Simulation summary

clean Si(001)-(2×1) with rebonded SB steps, reaction PH3(g) → PH2* + H* (dissociative adsorption) at the two atoms of the upper terrace's last dimer (bare Si and bare Si), slab model with a 4.73 nm² lateral cell; transition-state theory on RPBE//r2SCAN+rVV10 (remark: r2SCAN+rVV10 missed its lab check on barriers; a bare dimer is flat rather than buckled in some state; the steps were kept buckled, though a level form with spins is lower in some methods); common logarithm of the barrier-crossing frequency per free site, in s⁻¹, from the gas at 1 Torr and 400 °C 2.1; common logarithm of the barrier-crossing frequency per free site, in s⁻¹, from the gas at 1 Torr and 600 °C 2.2; common logarithm of the barrier-crossing frequency per free site, in s⁻¹, from the gas at 1 Torr and 800 °C 2.3; common logarithm of the barrier-crossing frequency per free site, in s⁻¹, from the gas at 1 Torr and 1000 °C 2.4; log10 of the rate constant in s⁻¹ from the adsorbed state at 400 °C 7.6; log10 of the rate constant in s⁻¹ from the adsorbed state at 600 °C 8.7